compound & symmetry & system & theory & remark & result \\
\hline
β-Si3N4 & P63/m & C on Si's site next to interstitial H, in its lowest form at each charge & DD-r2SCAN & not checked against measurements & relaxation volume (charge -3, Fermi level at the valence band top) 5.4 Å³; relaxation volume (charge -3, Fermi level at the conduction band bottom) -1.4 Å³; slope of the formation energy with tensile biaxial strain in the (001) plane (charge -3, Fermi level at the valence band top) -135 meV/%; slope of the formation energy with tensile strain under uniaxial stress along [100] (charge -3, Fermi level at the valence band top, minimum over orientations) -132 meV/%; slope of the formation energy with tensile strain under uniaxial stress along [100] (charge -3, Fermi level at the valence band top, maximum over orientations) 128 meV/% \\
orthorhombic NiSi & Pnma & interstitial boron (B$_{\mathrm{i}}$) diffusion, highest TS for [100] diffusion, B coordination: 3 Si + 3 Ni & r²SCAN & rough, from a coarse k-mesh & relaxation volume 9.4 Å³ \\
monoclinic HfO2 & P21/c & Mg on Hf's site next to a vacancy of O, in its lowest form at each charge & DD-r2SCAN & not checked against measurements & relaxation volume (charge 0) -1.4 Å³; slope of the formation energy with tensile biaxial strain in the (001) plane (charge 0) 25 meV/%; slope of the formation energy with tensile strain under uniaxial stress along [100] (charge 0) -15 meV/% \\
HfSiO4 & I41/amd & interstitial La, in the lowest form on its migration path & r²SCAN & not checked against measurements & relaxation volume (charge +3, Fermi level at the valence band top) 23.7 Å³; relaxation volume (charge +3, Fermi level at the conduction band bottom) 35.6 Å³ \\
Si & - & substitutional bismuth (BiSi), most favourable atomic arrangement for each defect charge & HSE & - & relaxation volume (charge +1, Fermi level at the valence band top) 15.3 Å³; relaxation volume (charge +1, Fermi level at the conduction band bottom) 12.5 Å³; slope of the formation energy with tensile biaxial strain in the (001) plane (charge +1, Fermi level at the valence band top) -118 meV/%; slope of the formation energy with tensile strain under uniaxial stress along [110] (charge +1, Fermi level at the valence band top) -55 meV/% \\
tetragonal CuAl$_{2}$ & I4/mcm & copper-on-aluminum antisite defect (CuAl) & r²SCAN & - & relaxation volume (192-site supercell) -4.3 Å³; distance from the defect atom to the nearest Cu atom 2.58 Å; Bader charge of the Cu defect atom -0.36 e \\
MgO & - & complex formed by a tin dopant on a magnesium site and a magnesium vacancy (SnMg–VMg), at the energy minimum of the migration path & HSE & not checked against measurements & relaxation volume (charge 0) 6.3 Å³ \\
3C-SiC & F-43m & interstitial Cr, in the lowest form on its migration path & HSE & not checked against measurements & relaxation volume (charge +1, Fermi level at the valence band top) 12.7 Å³; relaxation volume (charge +1, Fermi level at the conduction band bottom) 12.3 Å³ \\
cubic GaSb & F-43m & Al substituting for Ga at the (110) antiphase boundary, q = 0 & r2SCAN (VASP) & - & relaxation volume (far from the fault) 1.4 Å³ \\
zinc-blende SiGe & F-43m & interstitial Co, an ordered alloy, in the lowest form on its migration path & r²SCAN & a rival form or path lies close; not checked against measurements & relaxation volume (charge +1, Fermi level at the valence band top) 4.7 Å³; relaxation volume (charge +1, Fermi level at the conduction band bottom) 1.9 Å³ \\
rutile SnO2 & P42/mnm & Al on Sn's site next to a vacancy of O, in its lowest form at each charge & HSEsol & not checked against measurements & relaxation volume (charge +1, Fermi level at the valence band top) -6.3 Å³; relaxation volume (charge +1, Fermi level at the conduction band bottom) 2.3 Å³; slope of the formation energy with tensile biaxial strain in the (001) plane (charge +1, Fermi level at the valence band top) 108 meV/%; slope of the formation energy with tensile strain under uniaxial stress along [100] (charge +1, Fermi level at the valence band top) 21 meV/% \\
GaN & - & rhodium dopant on a gallium site (RhGa), most favourable atomic arrangement for each defect charge & HSE & not checked against measurements & relaxation volume (charge 0) 4.0 Å³; slope of the formation energy with tensile biaxial strain in the (001) plane (charge 0) -149 meV/%; slope of the formation energy with tensile strain under uniaxial stress along [100] (charge 0) -51 meV/% \\
monoclinic ordered Hf$_{0.5}$Zr$_{0.5}$O$_{2}$ & Pc & complex formed by a fluorine dopant on an oxygen site and a fluorine dopant on an oxygen site (FO–FO), ordered alloy, ground-state structure in each charge state & DD-r2SCAN & the pair may not be bound; not checked against measurements & relaxation volume (charge +2, Fermi level at the valence band top) 1.2 Å³; relaxation volume (charge +2, Fermi level at the conduction band bottom) 5.5 Å³; slope of the formation energy with tensile biaxial strain in the (001) plane (charge +2, Fermi level at the valence band top) -26 meV/%; slope of the formation energy with tensile strain under uniaxial stress along [100] (charge +2, Fermi level at the valence band top) -52 meV/% \\
Rh & - & zirconium–vacancy pair (ZrRh–VRh), at the energy minimum of the migration path & RPBE & the same calculation in PBEsol missed its lab check & relaxation volume 1.3 Å³ \\
sapphire (Al$_{2}$O$_{3}$) & - & complex formed by a carbon dopant on an oxygen site and a hydrogen interstitial defect (C$_{\mathrm{O}}$–H$_{\mathrm{i}}$), most favourable atomic arrangement for each defect charge & HSE & not checked against measurements & relaxation volume (charge 0) 6.5 Å³ \\
AlN & - & complex formed by a lithium dopant on an aluminum site and a titanium dopant on an aluminum site (LiAl–TiAl), most favourable atomic arrangement for each defect charge & r²SCAN & not checked against measurements & relaxation volume (charge 0) 5.8 Å³; slope of the formation energy with tensile biaxial strain in the (001) plane (charge 0) -207 meV/%; slope of the formation energy with tensile strain under uniaxial stress along [100] (charge 0, minimum over orientations) -75 meV/%; slope of the formation energy with tensile strain under uniaxial stress along [100] (charge 0, maximum over orientations) -73 meV/% \\
beta-Ga$_{2}$O$_{3}$ & C2/m & complex formed by a tin dopant on a gallium site and an oxygen vacancy (SnGa–VO), most favourable atomic arrangement for each defect charge & r²SCAN & not checked against measurements & relaxation volume (charge +1, Fermi level at the valence band top) 1.8 Å³; relaxation volume (charge +1, Fermi level at the conduction band bottom) 9.1 Å³; slope of the formation energy with tensile biaxial strain in the (001) plane (charge +1, Fermi level at the valence band top) -51 meV/%; slope of the formation energy with tensile strain under uniaxial stress along [100] (charge +1, Fermi level at the valence band top) 20 meV/% \\
cubic Sc$_{2}$O$_{3}$ & Ia-3 & complex formed by a fluorine dopant on an oxygen site and an oxygen vacancy (FO–VO), most favourable atomic arrangement for each defect charge & DD-r2SCAN & not checked against measurements & relaxation volume (charge +1, Fermi level at the valence band top) 1.0 Å³; relaxation volume (charge +1, Fermi level at the conduction band bottom) 2.3 Å³; slope of the formation energy with tensile biaxial strain in the (001) plane (charge +1, Fermi level at the valence band top, minimum over orientations) -24 meV/%; slope of the formation energy with tensile biaxial strain in the (001) plane (charge +1, Fermi level at the valence band top, maximum over orientations) 4 meV/%; slope of the formation energy with tensile strain under uniaxial stress along [110] (charge +1, Fermi level at the valence band top, minimum over orientations) -20 meV/%; slope of the formation energy with tensile strain under uniaxial stress along [110] (charge +1, Fermi level at the valence band top, maximum over orientations) 5 meV/% \\
α-quartz GeO$_{2}$ & P3$_{1}$21 & fluorine dopant on an oxygen site (FO), most favourable atomic arrangement for each defect charge & r²SCAN & not checked against measurements & relaxation volume (charge -1, Fermi level at the valence band top) 2.0 Å³; relaxation volume (charge -1, Fermi level at the conduction band bottom) -4.7 Å³; slope of the formation energy with tensile biaxial strain in the (001) plane (charge -1, Fermi level at the valence band top) -41 meV/%; slope of the formation energy with tensile strain under uniaxial stress along [100] (charge -1, Fermi level at the valence band top, minimum over orientations) -25 meV/%; slope of the formation energy with tensile strain under uniaxial stress along [100] (charge -1, Fermi level at the valence band top, maximum over orientations) -6 meV/% \\
cuprite Cu$_{2}$O & - & sodium interstitial defect (Na$_{\mathrm{i}}$), at the energy minimum of the migration path & HSE & not checked against measurements & relaxation volume (charge +1, Fermi level at the valence band top) 3.4 Å³; relaxation volume (charge +1, Fermi level at the conduction band bottom) 7.2 Å³ \\
tetragonal ZrSiO$_{4}$ & I4$_{1}$/amd & zirconium vacancy (VZr), most favourable atomic arrangement for each defect charge & HSE & a doubtful state; an unsure charge correction; not checked against measurements & relaxation volume (charge -4, Fermi level at the valence band top) 14.3 Å³; relaxation volume (charge -4, Fermi level at the conduction band bottom) -3.3 Å³ \\
c-In$_{2}$O$_{3}$ & - & complex formed by a zirconium dopant on an indium site and an indium vacancy (ZrIn–VIn), at the energy minimum of the migration path & HSE & a rival form or path lies close; not checked against measurements & relaxation volume (charge -2, Fermi level at the valence band top) 5.7 Å³; relaxation volume (charge -2, Fermi level at the conduction band bottom) -6.2 Å³ \\
fluorite-type NiSi$_{2}$ & - & copper dopant on a nickel site (CuNi) & r²SCAN & not checked against measurements & relaxation volume 5.2 Å³; slope of the formation energy with tensile biaxial strain in the (001) plane -32 meV/%; slope of the formation energy with tensile strain under uniaxial stress along [100] -10 meV/% \\
orthorhombic TiSi & Pnma & silicon-on-titanium antisite defect (SiTi) & r²SCAN & - & relaxation volume (96-site supercell) 2.3 Å³; Bader charge of the antisite Si atom -0.11 e \\